compound & symmetry & functional & Debye temperature from elastic wave velocities [K] & measured \\
\hline
Al2InGaO6 (aluminum indium gallium oxide) & R3 & SevenNet-l3i5 (machine-learned potential) & 649.0 & - \\
Pd2AuCu3Sn6 intermetallic & R3 & PET-MAD-S 1.6 (machine-learned potential) & 203.2 & - \\
In2Al2P3As & Cmm2 & MACE-MPA-0 (machine-learned potential) & 347.9 & - \\
InAlO3 & R3c & GGA-PBEsol & 619.6 & - \\
Pb2SeS & P4/mmm & rVV10+SOC & 204.0 & - \\
InAlN2 (indium aluminum nitride) & Pmn21 & LDA & 550.4 & - \\
InAlAsSb & Pm & PET-OMat-S+D3(BJ) (machine-learned potential) & 248.3 & - \\
CdBi2O6 (cadmium bismuth oxide) & Pmn21 & GGA-PBEsol & 344.5 & - \\
Th4AsP3Te4 & I-42m & SevenNet-l3i5 (machine-learned potential) & 180.2 & - \\
Mn2FeCo5 & I4/mmm & MACE-MPA-0 (machine-learned potential) & 439.5 & - \\
CdAg5In2 intermetallic & I4/mmm & SevenNet-0 (machine-learned potential) & 133.1 & - \\
YSc2AlN4 & Cm & GGA-PBEsol & 741.7 & - \\
TiAlN2 (titanium aluminum nitride) & P3m1 & GGA-PBEsol & 717.2 & - \\
Sn2SiGeO8 & Pmmm & r²SCAN & 661.5 & - \\
RbCd3HgAs3 (rubidium cadmium mercury arsenide) & Pmm2 & MACE-MPA-0 (machine-learned potential) & 126.7 & - \\
MgSiO3 & Ibam & SevenNet-0 (machine-learned potential) & 518.9 & MgSiO3 (enstatite, Pbca): Debye temperature 734 K (298 K, from elastic constants) \\
Zr2OsCu intermetallic & P4/mmm & GGA-PBE & 305.7 & - \\
Zn2SnSiO6 & R3 & SevenNet-l3i5+D3(BJ) (machine-learned potential) & 416.7 & - \\
BaSrZrTiO6 & F-43m & GGA-PBEsol & 585.0 & - \\
Ge2NPO & Cc & GGA-PBEsol & 391.2 & - \\
Bi4Se3SCl4 & Pm & MACE-MPA-0+D3(BJ) (machine-learned potential) & 142.3 & - \\
LiBaPdH3 (lithium barium palladium hydride) & P63/mmc & GGA-PBE & 254.5 & - \\
In2GaAlP4 (indium gallium aluminum phosphide) & Pmm2 & GFN1-xTB (tight binding) & 318.0 & - \\
KCuS2 (potassium copper sulfide) & Cmcm & GGA-PBEsol & 193.9 & - \\
Al3Ni intermetallic & Pm-3m & MACE-MPA-0 (machine-learned potential) & 396.0 & - \\
L12 AlCu3 & - & r²SCAN & 386.3 & - \\
K4SeS & P4/mmm & r²SCAN & 212.3 & - \\
Cd4TeS3 & P-43m & GGA-PBE & 196.3 & - \\
In3PAs2 & Imm2 & PET-OMAD-S (machine-learned potential) & 248.8 & - \\
ScZnInO4 (scandium zinc indium oxide) & R3m & GGA-PBEsol & 450.9 & - \\
NaLiTaNbS6 & R3 & PET-OMat-S (machine-learned potential) & 238.8 & - \\
In2Ga3As5 (indium gallium arsenide) & C2 & GGA-PBEsol & 282.7 & - \\